Compound  Symmetry  Method  Magnetic moment [μ_B/atom]
trigonal DyV2O6  #162  GGA-PBEsol  0.44